DFT results

DFT-r2SCAN gives a Zn atom (neighbours O at 1.94, 2.00 and 2.03 Å; nearest metal Zn at 2.74 Å; 2.17 Å from the defect) at an O vacancy holding one H (charge 0; as H on metal; the missing O was bonded to 3 In and 1 Zn; nearest metals In at 1.8 Å, Zn at 2.2 Å, In at 2.5 Å, In at 2.7 Å and In at 2.8 Å) in amorphous InGaZnO4 of low density (5.53 g/cm³) (remark: a learned potential made the glass; it may ionize in a larger cell; this form is never the stable one in HSE06) a net s spin on the atom (in its PAW sphere) of 0.055 electrons, a net p spin on the atom (in its PAW sphere) of 0.053 electrons and a net d spin on the atom (in its PAW sphere) of 0.013 electrons.